amorphous indium gallium zinc oxide with an atomic ratio of In:Ga:Zn = 1:3:6, O atom (neighbours Zn at 1.92 Å (which has 4 O), Ga at 1.94 Å (5 O), Zn at 1.96 Å (4 O), Zn at 2.09 Å (4 O)), defect-free, quenched sample 7 by HSE06 ΔSCF on r2SCAN geometries (remark: not checked against measurements; a learned potential made the glass) → O 1s core-level shift (CLS) from the mean O binding energy in the pristine film -0.56 eV
bare Ta(110), O atom (bonded to 3 Ta of the surface; one of 3 alike) of reacted RuO4 (split into ORu (on Ta) and 3 × O (on Ta)), coverage 0.81 per nm² by r2SCAN ΔSCF on r2SCAN+rVV10 geometries (remark: not checked against measurements; other products may be lower) → O 1s BE shift (after adding the work function of the surface without adsorbates, reference: O attached to Ru in RuO4 vapor) -3.89 eV, O 1s BE shift, initial-state part (adsorbate-free surface WF added, reference: O bonded to Ru in gas-phase RuO4) -1.12 eV, electronic relaxation part of the work-function-corrected oxygen 1s XPS shift vs. O attached to Ru in RuO4 vapour (Φ of the adsorbate-free surface added) -2.77 eV
HfZrO4 (space group Pc), Ta on Hf's site next to a vacancy of Zr, polar orthorhombic phase, Hf and Zr in alternate (001) planes, charge -3, atom: O with 1 Ta at 1.83 Å and 1 Hf at 2.09 Å, 1.8 Å from the defect by HSE06 ΔSCF on r2SCAN geometries (remark: such values missed their lab check) → ΔEB(O 1s) relative to the same site in the perfect lattice -0.42 eV, O 1s XPS chemical shift vs. the mean of all oxygen sites in the defect-free crystal -0.66 eV
am-Ga2O3, O atom (of a hydroxyl; neighbours Ga at 1.88 Å (which has 4 O), Ga at 1.92 Å (4 O); H at 0.976 Å; 0.98 Å from the defect) at an O vacancy holding two H (charge +2; as one H on metal and a hydroxyl; the missing O was bonded to 3 Ga; nearest metals Ga at 1.8 Å, Ga at 1.9 Å, Ga at 2.3 Å, Ga at 3.0 Å and Ga at 3.7 Å) by r2SCAN ΔSCF (remark: a learned potential made the glass; without the cell's charged background, about 0.2 eV higher per unit of positive charge) → O 1s core-level shift (CLS) from the mean O binding energy in the pristine film 2.06 eV
amorphous indium gallium zinc oxide with an atomic ratio of In:Ga:Zn = 1:3:2, O atom (neighbours Ga at 1.85 Å (which has 4 O), Ga at 1.90 Å (4 O), Zn at 2.19 Å (5 O), Ga at 2.26 Å (5 O); 3.11 Å from the defect) at an O vacancy with one H 3.9 Å away (charge -1; as H on metal; the missing O was bonded to 1 Ga and 3 Zn; the metals nearest to the vacant site are Ga at 1.6 Å, Zn at 1.6 Å, Ga at 2.0 Å, Ga at 3.2 Å and Ga at 3.3 Å) by LAK ΔSCF on r2SCAN geometries (remark: not checked against measurements; a learned potential made the glass; it may ionize in a larger cell; metals trap two of the electrons, and in HSE06 such forms are almost never as stable as charge +1; without the cell's charged background, about 0.2 eV higher per unit of positive charge) → O 1s core-level shift (CLS) from the mean O binding energy in the pristine film -0.04 eV
a-Al2O3-coated a-SiO2, O atom (bonded to 3 Al at 1.78 to 1.84 Å; 2.5 Å from the defect's centre; 5.3 Å into the amorphous Al2O3 from the interface) at an O vacancy (charge 0; 5.2 Å into the amorphous Al2O3 from the interface) in a stack by r2SCAN ΔSCF on HSE06 geometries (remark: atoms' shifts narrowly missed their lab check; one small model of the interface) → O 1s core-level shift relative to the same atom in the defect-free structure -0.30 eV
amorphous In-Zn oxide (In:Zn = 1:2), O atom (neighbours Zn at 1.94 Å (which has 4 O), Zn at 1.97 Å (4 O), Zn at 2.00 Å (4 O), In at 2.19 Å (4 O); 3.15 Å from the defect) at an O vacancy (charge 0; the missing O was bonded to 1 In and 3 Zn; nearest metals Zn at 1.6 Å, In at 1.6 Å, Zn at 2.2 Å, Zn at 2.8 Å and In at 3.3 Å) by LAK ΔSCF on r2SCAN geometries (remark: not checked against measurements; a learned potential made the glass; it may ionize in a larger cell) → O 1s core-level shift (CLS) from the mean O binding energy in the pristine film -0.27 eV
tetragonal SrTiO3 (space group I4/mcm), Hg on Ti's site, charge -2, atom: O with 1 Ti at 1.80 Å, 1 Hg at 2.23 Å and 3 Sr at 2.49 to 2.91 Å, 2.2 Å from the defect by PBEsol ΔSCF on r2SCAN geometries (remark: such values missed their lab check) → ΔEB(O 1s) relative to the same site in the perfect lattice -0.11 eV, O 1s XPS chemical shift vs. the mean of all oxygen sites in the defect-free crystal -0.10 eV
a-SiO2-coated a-InGaZnO4, O atom (bonded to 1 H at 0.99 Å, 2 Zn at 2.00 to 2.09 Å and 1 In at 2.21 Å; bonded to the added H; 3.4 Å into the amorphous InGaZnO4 from the interface) at interstitial H (charge +1; 2.5 Å into the amorphous InGaZnO4 from the interface) in a stack by PBEsol ΔSCF on HSE06 geometries (remark: atoms' shifts narrowly missed their lab check; one small model of the interface) → O 1s binding energy shift relative to the average inside the defect-free amorphous InGaZnO4 1.47 eV, initial-state component of the O 1s binding-energy shift, referenced to the average peak position inside the pristine a-InGaZnO4 0.87 eV, final-state contribution to the O 1s core-level shift relative to the mean line inside defect-free amorphous InGaZnO4 0.60 eV
amorphous HfO2 with 6.7 OH per nm², O atom (bonded to C and Ti) of intact adsorbed Ti(OMe)4, coverage 0.84 per nm² by r2SCAN ΔSCF on r2SCAN+rVV10 geometries (remark: not checked against measurements; one small patch, and a learned potential made the glass; a bond of the surface opens) → core-level O 1s binding-energy shift (relative to O bonded to C and Ti in gaseous Ti(OMe)4) -0.51 eV, initial-state part of the O 1s shift (relative to O bonded to C and Ti in gaseous Ti(OMe)4) 0.70 eV, final-state (screening) part of the O 1s shift (relative to O bonded to C and Ti in gaseous Ti(OMe)4) -1.21 eV
bare (110)-oriented molybdenum surface, O atom (bonded to C and Hf) of intact adsorbed Hf(OtBu)4, coverage 0.65 per nm² by r2SCAN ΔSCF on r2SCAN+rVV10 geometries (remark: not checked against measurements) → core-level O 1s binding-energy shift (relative to O bonded to C and Hf in gaseous Hf(OtBu)4, after adding the adsorbate-free surface's work function) -0.49 eV, initial-state part of the O 1s shift (relative to O bonded to C and Hf in gaseous Hf(OtBu)4, after adding the adsorbate-free surface's work function) 1.32 eV, final-state (screening) part of the O 1s shift (relative to O bonded to C and Hf in gaseous Hf(OtBu)4, after adding the adsorbate-free surface's work function) -1.81 eV
amorphous Ga-Zn oxide (Ga:Zn = 2:1), O atom (neighbours Ga at 1.84 Å (which has 4 O), Ga at 1.87 Å (4 O), Zn at 1.93 Å (4 O)), defect-free, quenched sample 5 by LAK ΔSCF on r2SCAN geometries (remark: not checked against measurements; a learned potential made the glass) → O 1s core-level shift (CLS) from the mean O binding energy in the pristine film 0.16 eV
clean InP(110) surface, O atom (bonded to H and O, and to In of the surface) of intact adsorbed H2O2, coverage 0.68 per nm² by PBEsol ΔSCF on r2SCAN+rVV10 geometries (remark: not checked against measurements; at best metastable, as a reacted form is lower; less sure, as electrons probably drifted into a level that the hole pulls down) → BE(O 1s) − BE(O 1s of O bonded to H and O in gaseous H2O2) -2.32 eV
amorphous indium gallium zinc oxide with an atomic ratio of In:Ga:Zn = 1:4:1, O atom (neighbours Ga at 1.86 Å (which has 4 O), Ga at 1.86 Å (4 O), Ga at 2.08 Å (5 O), Zn at 2.38 Å (4 O); 3.11 Å from the defect) at an O vacancy holding one H (charge -1; as H on metal; the missing O was bonded to 1 In, 1 Ga and 1 Zn; nearest metals Zn at 2.2 Å, Ga at 2.2 Å, In at 2.5 Å, Ga at 2.8 Å and Zn at 3.1 Å) by HSE06 ΔSCF on r2SCAN geometries (remark: not checked against measurements; a learned potential made the glass; it may ionize in a larger cell; metals trap two of the electrons, and in HSE06 such forms are almost never as stable as charge +1; without the cell's charged background, about 0.2 eV higher per unit of positive charge) → O 1s core-level shift (CLS) from the mean O binding energy in the pristine film 0.50 eV
bare (111)-oriented palladium surface, O atom (in O2; bonded to O, and to Pd of the surface) of reacted O3 (split into O2 (on Pd) and O (on Pd)), coverage 0.95 per nm² by PBEsol ΔSCF on r2SCAN+rVV10 geometries (remark: not checked against measurements; other products may be lower) → O 1s XPS BE shift (ref. O bonded to O in O3 gas, adsorbate-free surface WF added) -5.52 eV
bare In0.5Ga0.5As(110), O atom (bonded to O, and to As of the surface) of intact adsorbed O2, coverage 0.69 per nm² by PBEsol ΔSCF on r2SCAN+rVV10 geometries (remark: not checked against measurements; the alloy is an ordered stand-in; a bond of the surface opens; less sure, as electrons probably drifted into a level that the hole pulls down) → O 1s core-level shift with respect to O bound to 2 H atoms in gaseous H2O -3.36 eV
SiO2 on strain-relaxed Si0.25Ge0.75(001), O atom (bonded to 2 Si at 1.61 Å with an angle of 135°; 3.5 Å from the defect's centre; 2.2 Å into the amorphous SiO2 from the interface) at a Ge dangling bond (backed by two Ge and one Si) with added F (charge 0; 0.2 Å into the amorphous SiO2 from the interface) in a stack by PBEsol ΔSCF on HSE06 geometries (remark: atoms' shifts narrowly missed their lab check; one small model of the interface; the alloy is an ordered stand-in) → O 1s binding energy shift relative to the average inside the defect-free amorphous SiO2 -0.57 eV, initial-state component of the O 1s binding-energy shift, referenced to the average peak position inside the pristine a-SiO2 -0.22 eV, final-state contribution to the O 1s core-level shift relative to the mean line inside defect-free amorphous SiO2 -0.35 eV
hydroxylated hexagonal La2O3(0001) (10.0 OH/nm²), surface O atom (bonded to 3 La, and to Ti of the adsorbate; 1.0 Å below the adsorbate-free surface's top heavy atom) beside the adsorbed product of the step O-H* + TiCl4 → O-TiCl3* + HCl, coverage 0.83 per nm² by r2SCAN ΔSCF on r2SCAN+rVV10 geometries (remark: its lab check passed, but had no case like this; one of several forms of this termination; the surface is metastable, as it has a lower form; the substrate's O line converged slowly; the product may have lower forms; a little less sure, as it converged slowly) → O 1s binding energy shift relative to the substrate peak 1.44 eV, O 1s core-level shift from the substrate line (final-state part only) 0.12 eV
amorphous In-Ga-Zn oxide (In:Ga:Zn = 2:1:3), O atom (neighbours Zn at 2.04 Å (which has 4 O), In at 2.19 Å (5 O), In at 2.22 Å (5 O), Zn at 2.27 Å (4 O); 3.88 Å from the defect) at interstitial H (charge -1; as H on metal; nearest metals In at 1.9 Å, In at 2.0 Å, In at 3.0 Å, Zn at 3.5 Å and Zn at 3.6 Å) by HSE06 ΔSCF on r2SCAN geometries (remark: not checked against measurements; a learned potential made the glass; usually not the lowest form at this charge; includes a lasting rearrangement of the glass; without the cell's charged background, about 0.2 eV higher per unit of positive charge) → O 1s core-level shift (CLS) from the mean O binding energy in the pristine film 0.19 eV
amorphous indium gallium zinc oxide with an atomic ratio of In:Ga:Zn = 1:2:1, O atom (neighbours Ga at 1.88 Å (which has 4 O), In at 2.07 Å (4 O), Zn at 2.09 Å (4 O), Ga at 2.11 Å (5 O); 2.47 Å from the defect) at an O vacancy (charge +2; the missing O was bonded to 2 In, 1 Ga and 1 Zn; nearest metals Ga at 2.1 Å, In at 2.3 Å, Zn at 2.6 Å, In at 3.1 Å and Zn at 3.3 Å) by r2SCAN ΔSCF (remark: not checked against measurements; a learned potential made the glass; without the cell's charged background, about 0.2 eV higher per unit of positive charge) → O 1s core-level shift (CLS) from the mean O binding energy in the pristine film 0.84 eV
amorphous Ga-Zn oxide (Ga:Zn = 5:1), O atom (neighbours Ga at 1.85 Å (which has 4 O), Ga at 1.89 Å (5 O), Ga at 2.06 Å (6 O)), defect-free, quenched sample 6 by HSE06 ΔSCF on r2SCAN geometries (remark: not checked against measurements; a learned potential made the glass) → O 1s core-level shift (CLS) from the mean O binding energy in the pristine film -0.44 eV
a-HfO2-coated a-InGaZn4O7, O atom (bonded to 1 H at 1.02 Å, 1 Ga at 1.84 Å and 1 Hf at 2.15 Å; bonded to the added H; at the interface) at an O vacancy with added 2 H (charge +4; 1.8 Å into the amorphous HfO2 from the interface) in a stack by PBEsol ΔSCF on HSE06 geometries (remark: atoms' shifts narrowly missed their lab check; one small model of the interface; includes a wider rearrangement of the stack; the passivant doesn't stay bonded at the defect) → O 1s core-level shift relative to the same atom in the defect-free structure 1.71 eV, initial-state contribution to the O 1s core-level shift relative to the same atom without the defect 1.13 eV, final-state relaxation contribution to the O 1s BE shift vs. the same atom with no defect 0.58 eV
amorphous oxide of In and Zn in the atomic ratio 1:1, O atom (neighbours Zn at 2.10 Å (which has 4 O), In at 2.19 Å (5 O), Zn at 2.21 Å (5 O), In at 2.30 Å (6 O); 2.35 Å from the defect) at an O vacancy (charge +2; the missing O was bonded to 2 In and 2 Zn; nearest metals Zn at 2.1 Å, In at 2.3 Å, Zn at 2.5 Å, In at 3.0 Å and In at 3.6 Å) by LAK ΔSCF on r2SCAN geometries (remark: not checked against measurements; a learned potential made the glass; includes a lasting rearrangement of the glass; without the cell's charged background, about 0.2 eV higher per unit of positive charge) → O 1s core-level shift (CLS) from the mean O binding energy in the pristine film 0.23 eV
amorphous indium gallium zinc oxide with an atomic ratio of In:Ga:Zn = 2:1:1, O atom (neighbours Zn at 1.93 Å (which has 4 O), In at 2.14 Å (5 O), In at 2.16 Å (6 O), In at 2.47 Å (5 O); 2.23 Å from the defect) at an O vacancy holding one H (charge -1; as H on metal; the missing O was bonded to 3 In and 1 Zn; nearest metals In at 1.8 Å, In at 2.1 Å, Zn at 2.2 Å, In at 2.3 Å and Ga at 3.2 Å) by HSE06 ΔSCF on r2SCAN geometries (remark: not checked against measurements; a learned potential made the glass; it may ionize in a larger cell; metals trap two of the electrons, and in HSE06 such forms are almost never as stable as charge +1; without the cell's charged background, about 0.2 eV higher per unit of positive charge) → O 1s core-level shift (CLS) from the mean O binding energy in the pristine film -0.77 eV
Al2O3 on Si(001), O atom (bonded to 3 Al at 1.85 to 1.96 Å; 2.8 Å from the defect's centre; 6.0 Å into the amorphous Al2O3 from the interface) at an O vacancy (charge 0; 3.8 Å into the amorphous Al2O3 from the interface) in a stack by r2SCAN ΔSCF on HSE06 geometries (remark: atoms' shifts narrowly missed their lab check; one small model of the interface; includes a wider rearrangement of the stack) → O 1s core-level shift relative to the same atom in the defect-free structure 0.47 eV
amorphous Hf0.5Zr0.5O2 on amorphous SiO2, O atom (bonded to 3 Zr at 2.06 to 2.16 Å; 2.2 Å from the defect's centre; 5.6 Å into the amorphous Hf0.5Zr0.5O2 from the interface) at interstitial H (charge +1; 4.6 Å into the amorphous Hf0.5Zr0.5O2 from the interface) in a stack by HSE06 ΔSCF (remark: atoms' shifts narrowly missed their lab check; one small model of the interface) → O 1s core-level shift relative to the same atom in the defect-free structure 0.23 eV
amorphous Si3N4 slab terminated by NH2 (4.3 nm⁻²) and NH (4.3 nm⁻²), O atom (in a molecule with no bond to the surface; bonded to H and C; accepting an H bond from N, donating an H bond to N) of intact adsorbed acetic acid, coverage 0.86 per nm² by PBEsol ΔSCF on r2SCAN+rVV10 geometries (remark: not checked against measurements; one small patch, and a learned potential made the glass; the surface is metastable, as it has a lower form) → O 1s binding energy shift relative to O bonded to H and C in gas-phase AcOH -3.25 eV
amorphous In2O3, O atom (of a hydroxyl; neighbours In at 2.22 Å (which has 6 O), In at 2.24 Å (4 O), In at 2.46 Å (6 O); H at 1.004 Å; 1.0 Å from the defect) at interstitial H (charge -1; as a hydroxyl; nearest metals In at 2.5 Å, In at 2.6 Å, In at 2.7 Å, In at 2.8 Å and In at 2.9 Å) by r2SCAN ΔSCF (remark: a learned potential made the glass; it may ionize in a larger cell; metals trap two of the electrons, and in HSE06 such forms are almost never as stable as charge +1; includes a lasting rearrangement of the glass; without the cell's charged background, about 0.2 eV higher per unit of positive charge) → O 1s core-level shift (CLS) from the mean O binding energy in the pristine film 1.44 eV
amorphous Ga-Zn oxide (Ga:Zn = 1:2), O atom (neighbours Ga at 1.89 Å (which has 3 O), Ga at 1.89 Å (5 O), Zn at 1.96 Å (4 O); 3.18 Å from the defect) at an O vacancy (charge 0; the missing O was bonded to 2 Ga and 1 Zn; nearest metals Zn at 1.5 Å, Ga at 1.9 Å, Ga at 2.4 Å, Ga at 2.9 Å and Zn at 3.2 Å) by r2SCAN ΔSCF (remark: not checked against measurements; a learned potential made the glass; includes a lasting rearrangement of the glass) → O 1s core-level shift (CLS) from the mean O binding energy in the pristine film -0.66 eV
amorphous HfO2/monolayer MoS2 stack, O atom (bonded to 3 Hf at 2.07 to 2.24 Å; 0.0 Å from the defect's centre; 1.5 Å into the amorphous HfO2 from the interface) at an O dangling bond (backed by three Hf) (charge -1; 1.5 Å into the amorphous HfO2 from the interface) in a stack by r2SCAN ΔSCF on HSE06+D3(BJ) geometries (remark: atoms' shifts narrowly missed their lab check; one small model of the interface) → O 1s binding energy shift relative to the average inside the defect-free amorphous HfO2 -1.23 eV
monoclinic HfO2(001) between TiN(111) electrodes, O atom (bonded to 4 Hf at 2.09 to 2.29 Å; 2.4 Å from the defect's centre; 3.8 Å into the monoclinic HfO2(001) from the electrode's outer plane) at an O vacancy (4.5 Å into the monoclinic HfO2(001) from the electrode's outer plane) in a stack by LAK ΔSCF on r2SCAN geometries (remark: atoms' shifts narrowly missed their lab check; one small model of the interface) → O 1s core-level shift relative to the same atom in the defect-free structure 0.10 eV
amorphous indium gallium zinc oxide with an atomic ratio of In:Ga:Zn = 1:1:4, O atom (neighbours Zn at 1.94 Å (which has 4 O), Zn at 2.02 Å (4 O), Zn at 2.13 Å (3 O), In at 2.15 Å (5 O); 2.59 Å from the defect) at an O vacancy (charge 0; the missing O was bonded to 1 In and 3 Zn; nearest metals Zn at 1.5 Å, Zn at 1.6 Å, Zn at 1.6 Å, In at 2.4 Å and Zn at 3.6 Å) by r2SCAN ΔSCF (remark: not checked against measurements; a learned potential made the glass) → O 1s core-level shift (CLS) from the mean O binding energy in the pristine film 0.01 eV